Calculations on aluminum phosphate(001) surface [P2₁, #4] (13.5 Å film) with HSE06@PBE yield a calculated minimum direct band gap of 6.384 eV. With r²SCAN, we obtain for Pt₂Si₂TiZr [Pmn2₁, #31] a cell volume per atom of 15.6 A^3/atom. With HSE06@PBE, we obtain for Cd₂SSe [R3m, #160] a calculated minimum direct band gap of 1.521 eV. Calculations on B3 aluminum phosphide(110) surface (9.7 Å film) with HSE03 yield a calculated minimum direct band gap of 1.837 eV. Experiment gives bulk AlP (F-43m) a smallest direct gap of 3.62 eV. With GGA-PBE, we obtain for Co₂NbTi [P4/mmm, #123] a density of states N(E) averaged over approximately E_F ± 0.4 eV of 1.112 states/eV per atom, a spin polarisation near the Fermi level of 21.34 % and a highest spin moment of any atom of 1.149 μ_B. Calculations on the (11-20) surface of Sn2CGe [P3m1] (7.9 Å film) with GGA-PBEsol yield a VBM depth below vacuum of 4.43 eV. With GGA-PBEsol, we obtain for a V_Ti[0] center (8-fold site) in pentatitanium trisilicide [P6₃/mcm, #193] (32-atom cell, Si-rich) a formation energy E_f of 1.65 eV. With PBE+D3(BJ), we obtain for a sheet of Hf2TiSnS8 [Cm] (2 layers) a hole effective mass (harmonic mean over directions) of 0.397 m_e.